Calculations on a neutral F interstitial in Hf2TiGeO8 (P2/m) (24-atom cell) with MS0 yield a net spin magnetic moment per cell of 1 μB and a maximum spin magnetic moment on a single atom of 0.325 μB.
Calculations on Fe at the Ge position (FeGe) in orthorhombic CuGeO3 (substituted fraction x = 1/6) with rVV10 (remark: not the ground state) yield a net spin magnetic moment per cell of 6 μB and a maximum spin magnetic moment on a single atom of 2.986 μB.
With r2SCAN, we obtain for Sc at the Sr position (ScSr) (12-fold site) in tetragonal strontium bismuth oxide (Sr5Bi2O2) (P4/mmm, tetragonal) (substituted fraction x = 1/20) (remark: doubtful: the moment doesn't fit the electron count, so bands are partly filled on this k-mesh) a net spin magnetic moment per cell of 0.750 μB and a maximum spin magnetic moment on a single atom of 0.242 μB.
Calculations on Gd at the Y position (GdY) (next to 3 Si and 3 Te) in rhombohedral Y8Si3PTe4 (R-3m, rhombohedral) (substituted fraction x = 1/16) with HSEsol yield a net spin magnetic moment per cell of 7.023 μB and a maximum spin magnetic moment on a single atom of 7.088 μB.
Calculations on Mo at the Ta position (MoTa) in orthorhombic lithium tantalum oxide (LiTaO3) (Cmcm, orthorhombic) (substituted fraction x = 1/6) with WC yield a net spin magnetic moment per cell of 1 μB and a maximum spin magnetic moment on a single atom of 0.772 μB.
With PBEsol+U, we obtain for Cl at the F position (ClF) in cubic lanthanum chromium fluoride (LaCrF6) (Fm-3m, cubic) (substituted fraction x = 1/24) a net spin magnetic moment per cell of 12 μB and a maximum spin magnetic moment on a single atom of 2.878 μB.
With PBEsol, we obtain for a neutral Te-on-Hg antisite in CsRbHgTe (F-43m) (32-atom cell) a net spin magnetic moment per cell of 2 μB and a maximum spin magnetic moment on a single atom of 0.709 μB.
Calculations on Dy at the Lu position (Dy_{Lu}) in scheelite LuVO4 (substituted fraction x = 1/4) with r2SCAN yield a net spin magnetic moment per cell of 5 μB and a maximum spin magnetic moment on a single atom of 4.859 μB.
Calculations on a neutral vacancy on the Al sublattice (VAl) in cubic GaAl6BN8 (F-43m, cubic) (32-site supercell) with mBEEF yield a net spin magnetic moment per cell of 3.001 μB and a maximum spin magnetic moment on a single atom of 0.554 μB.
With r²SCAN+D3(BJ), we obtain for N at the O position (NO) in rhombohedral K3WO3F3 (R3, rhombohedral) (substituted fraction x = 1/9) a net spin magnetic moment per cell of 1 μB and a maximum spin magnetic moment on a single atom of 0.611 μB.
Calculations on a neutral vacancy on the P sublattice (VP) (site 4 of 5) in orthorhombic In5GaP5As (Pmm2, orthorhombic) (24-site supercell) with r2SCAN (remark: doubtful: the moment doesn't fit the electron count, so bands are partly filled on this k-mesh) yield a net spin magnetic moment per cell of 0.852 μB and a maximum spin magnetic moment on a single atom of 0.104 μB.
Calculations on a neutral vacancy on the In sublattice (VIn) (next to 3 As and 1 Sb) in monoclinic In4Al3As4Sb3 (Cm, monoclinic) (42-site supercell) with r²SCAN+D3(BJ) (remark: doubtful) yield a net spin magnetic moment per cell of 0.109 μB and a maximum spin magnetic moment on a single atom of 0.009 μB.
With PBEsol, we obtain for trigonal Co-Au-In compound CoAu2In2 (P3m1, trigonal) (remark: doubtful) a net spin magnetic moment per cell of 6.265 μB.
Calculations on W at the Si position (WSi) in wurtzite-stannite MgCu2SiSe4 (substituted fraction x = 1/4) with r2SCAN yield a net spin magnetic moment per cell of 2 μB and a maximum spin magnetic moment on a single atom of 1.243 μB.
With r²SCAN+D3(BJ)-ATM, we obtain for Hf substituting for V in Cu3V2O8 (P-1) (1 in 4) a net spin magnetic moment per cell of 5 μB and a maximum spin magnetic moment on a single atom of 0.694 μB.
Calculations on Ni at the Cu position (NiCu) in cubic Pt-Cu compound Pt7Cu (Fm-3m, cubic) (substituted fraction x = 1/4) with HSE06 (remark: doubtful) yield a net spin magnetic moment per cell of 13.63 μB.
With r2SCAN, we obtain for Pt at the In position (PtIn) (site 2 of 2) in γ-InSe (substituted fraction x = 1/14) a net spin magnetic moment per cell of 1 μB and a maximum spin magnetic moment on a single atom of 0.364 μB.
Calculations on Ti substituting for Sc in CsScS2 (R-3m) (1 in 7) with r2SCAN yield a net spin magnetic moment per cell of 1 μB and a maximum spin magnetic moment on a single atom of 0.841 μB.
With WC, we obtain for P at the O position (PO) in O3-LiCrO2 (substituted fraction x = 1/14) (remark: not the ground state) a net spin magnetic moment per cell of 20 μB and a maximum spin magnetic moment on a single atom of 2.677 μB.
With r2SCAN, we obtain for Sn at the Sc position (SnSc) in orthorhombic lanthanum scandium tantalum oxide (La2ScTaO7) (Imma, orthorhombic) (substituted fraction x = 1/4) a net spin magnetic moment per cell of 1 μB and a maximum spin magnetic moment on a single atom of 0.114 μB.
Calculations on Zr substituting for V in paramontroseite VO2 (Pnma) (1 in 8) with HSE03 yield a net spin magnetic moment per cell of 7 μB.
With LDA, we obtain for Cl at the Se position (ClSe) in trigonal MgPb2S2Se (P3m1, trigonal) (substituted fraction x = 1/4) (remark: doubtful) a net spin magnetic moment per cell of 0.203 μB and a maximum spin magnetic moment on a single atom of 0.009 μB.
Calculations on Sb at the Se position (SbSe) in a sheet of Mg2SeI2 (substituted fraction x = 1/7) with PBEsol yield a net spin magnetic moment per cell of 1 μB and a maximum spin magnetic moment on a single atom of 0.255 μB.
With EV93, we obtain for Mo at the Ta position (MoTa) in monoclinic barium lanthanum tantalum oxide (Ba2LaTaO6) (C2/m, monoclinic) (substituted fraction x = 1/4) a net spin magnetic moment per cell of 1.002 μB and a maximum spin magnetic moment on a single atom of 0.795 μB.
Calculations on Zr at the Sn position (ZrSn) in rock-salt SnTe (Fm-3m, cubic) (substituted fraction x = 1/16) with LDA (remark: doubtful) yield a net spin magnetic moment per cell of 0.151 μB and a maximum spin magnetic moment on a single atom of 0.101 μB.
Calculations on neutral antisite Li on the Te sublattice (LiTe) in monoclinic Li3HTeO4 (P2_1/m, monoclinic) (36-site supercell) with LDA yield a net spin magnetic moment per cell of 2.999 μB and a maximum spin magnetic moment on a single atom of 0.803 μB.
With GAM, we obtain for Re at the Mn position (ReMn) in pyrochlore Sc2Mn2O7 (substituted fraction x = 1/8) a net spin magnetic moment per cell of 24 μB and a maximum spin magnetic moment on a single atom of 3.151 μB.
With r2SCAN, we obtain for Mn substituting for Ru in RuPd7 (Fm-3m) (1 in 4) (remark: doubtful) a net spin magnetic moment per cell of 7.206 μB.
Calculations on a neutral vacancy on the Cl sublattice (VCl) in rhombohedral ThOHCl (R-3m, rhombohedral) (32-site supercell) with LDA yield a net spin magnetic moment per cell of 0.998 μB and a maximum spin magnetic moment on a single atom of 0.106 μB.
With r²SCAN+rVV10, we obtain for a neutral vacancy on the Li sublattice (VLi) (site 2 of 2) in triclinic lithium iron oxide (LiFeO3) (P1, triclinic) (30-site supercell) (remark: not the ground state) a net spin magnetic moment per cell of 17 μB and a maximum spin magnetic moment on a single atom of 2.340 μB.
Calculations on Ag at the Ca position (AgCa) in cubic calcium niobium oxide (Ca2Nb2O7) (Fd-3m, cubic) (substituted fraction x = 1/8) with N12 yield a net spin magnetic moment per cell of 0.999 μB and a maximum spin magnetic moment on a single atom of 0.388 μB.
Calculations on Ta at the Cr position (TaCr) (site 1 of 2) in monoclinic chromium manganese oxide (Cr3Mn3O8) (C2/m, monoclinic) (substituted fraction x = 1/6) with r2SCAN (remark: not the ground state) yield a net spin magnetic moment per cell of 45 μB and a maximum spin magnetic moment on a single atom of 4.307 μB.